Compound & Space group & Case & Functional & Remark & Principal ²⁷Al hyperfine coupling of smallest magnitude [MHz] & Aluminum-27 A-tensor principal value ranked second by magnitude [MHz] & ²⁷Al principal hyperfine constant A$_{ii}$ (largest in magnitude) [MHz] \\
\hline
theta-aluminum(III) oxide & - & complex of Si incorporated on the Al sublattice and N incorporated on the O sublattice, charge +1, spin 1/2, on the Al site with 4 O at a mean 1.77 Å and the O site with 3 Al at a mean 1.79 Å, about C1 symmetry, nucleus: Al with 5 O at 1.87 to 2.00 Å and 1 N at 1.97 Å, 1.97 Å from the atom with the most spin & HSE06 & the isotropic part lacks core polarization & -21.3 & -23.2 & -23.4 \\
wurtzite AlN & P63mc & Hf on Al's site next to Ti on Al's site, charge +1, spin 1/2, about Cs symmetry, nucleus: Al with 4 N at 1.86 to 1.89 Å, 3.24 Å from the atom with the most spin, mean of 2 alike & HSE06 & the isotropic part lacks core polarization & 3.19 & 4.01 & 5.78 \\